{"formula": "Cu2PdSnSe4", "sg": "I-42m", "xc": "DFT-r2SCAN", "nearest neighbours (Cu–Se) [Å]": 2.39, "nearest neighbours (Pd–Se) [Å]": 2.48, "nearest neighbours (Sn–Se) [Å]": 2.61}
{"formula": "PtCuAuZn", "sg": "Pmmm", "xc": "DFT-r2SCAN", "mean Bader basin volume (Pt) [Å³]": 18.2, "mean Bader basin volume (Cu) [Å³]": 10.8, "mean Bader basin volume (Au) [Å³]": 17.8, "mean Bader basin volume (Zn) [Å³]": 10.5}